We ran r²SCAN+rVV10 on N,N'-diisopropylformamidine adsorbed on α-cristobalite SiO2(101) with 4.9 single silanols per nm² (coverage 0.61 × 10¹⁴ cm⁻², molecular state) and found that its deformation energy of the surface is 0.46 eV, its adsorbate strain energy (distortion/interaction analysis) is 0.20 eV, its adsorbate-surface interaction energy relative to the deformed fragments is -1.88 eV and its non-local van der Waals contribution to the adsorption energy is -0.48 eV.